Calculated properties

Ge1 Se1 Sn1 Te1 [R3m, #160]
functional: BEEF-vdW
mean electron mass: 0.23 m_e

Se3 Y2 [C2/m, #12]
functional: WC
remark: doubtful
mean electron mass: 0.38 m_e

Cl1 H2 Lu1 S2 [P21/m, #11]
functional: mBJ
mean electron mass: 0.76 m_e

B1 O4 V1 [I41/amd, #141]
functional: PBEsol
mean electron mass: 3.47 m_e

Ag2 Cd1 S2 Se2 Si1 [Fmm2, #42]
functional: HLE17
mean electron mass: 0.22 m_e

Al1 In1 N2 [P3m1, #156]
functional: PBEsol+D3(BJ)
mean electron mass: 0.14 m_e

Ba2 F6 Sn1 [Immm, #71]
functional: PBEsol
mean electron mass: 0.97 m_e

Cd5 Hg1 Se4 Te2 [P3m1, #156]
functional: HSE06
mean electron mass: 0.08 m_e

Al1 In3 P2 Sb2 [Pmm2, #25]
functional: r2SCAN
mean electron mass: 0.06 m_e

Sc2 Sn1 Te4 [R-3m, #166]
functional: MGGAC
mean electron mass: 1.04 m_e

Br5 Cs2 Mo1 O1 [I4mm, #107]
functional: PBEsol
mean electron mass: 1.32 m_e

Al1 Hg1 I1 S1 [P3m1, #156]
functional: r2SCAN
mean electron mass: 0.27 m_e

Al4 Ga1 N2 P3 [I-4m2, #119]
functional: r2SCAN
remark: doubtful: the gap is so narrow that the bands may be inverted
mean electron mass: 0.15 m_e

Ca4ScGa5O13 [I-4]
functional: r2SCAN
mean electron mass: 0.44 m_e

Al1 Ca1 Hf1 Ir1 [F-43m, #216]
functional: PBEsol
mean electron mass: 0.86 m_e

Ba1 Cs1 F6 Fr1 Sr1 [F-43m, #216]
functional: MS1
mean electron mass: 0.46 m_e

Ba2 Br2 Mg1 S2 [I4/mmm, #139]
functional: PBEsol
mean electron mass: 0.72 m_e

Ag1 Al1 Hg2 Se4 [I-42m, #121]
functional: HSE06
mean electron mass: 0.09 m_e

Ge1 Li2 Ra1 Se4 [I-42m, #121]
functional: LMBJ
mean electron mass: 0.52 m_e

AlGaAs2O8 [I-4m2]
functional: r2SCAN+D3(BJ)
mean electron mass: 0.30 m_e

SrLaYF8 [C2]
functional: vdW-DF-cx
remark: doubtful
mean electron mass: 6.75 m_e

Ag1 Mg1 Na1 S4 Sn1 [I-4, #82]
functional: HSE06
mean electron mass: 0.29 m_e

Al1 Cu1 O2 [Pna21, #33]
functional: LDA
remark: doubtful: the gap is so narrow that the bands may be inverted
mean electron mass: 0.57 m_e

O4 Si1 Ti1 [Pnc2, #30]
functional: PBEsol
mean electron mass: 2.28 m_e

Ca1 Cl2 Cs2 I2 [I4/mmm, #139]
functional: WC
mean electron mass: 0.33 m_e

K1 Mg1 Na1 Te2 [I-4m2, #119]
functional: r2SCAN
mean electron mass: 0.23 m_e

Cd4MnSe2Te3 [Imm2]
functional: r2SCAN+rVV10
remark: not the ground state
mean electron mass: 0.09 m_e

Cd1 Hg1 S8 Sb4 [C2/m, #12]
functional: BEEF-vdW
mean electron mass: 0.34 m_e

Cl6 Li2 Rb1 Y1 [R-3, #148]
functional: WC
remark: doubtful
mean electron mass: 2.22 m_e

C6 Pb1 Si5 [P-4m2, #115]
functional: TASK
mean electron mass: 0.32 m_e

K1 O3 Zr1 [C2/m, #12]
functional: r2SCAN
mean electron mass: 1.08 m_e

Na2LiTlI4 [Cmmm]
functional: r2SCAN+D3(BJ)
mean electron mass: 0.40 m_e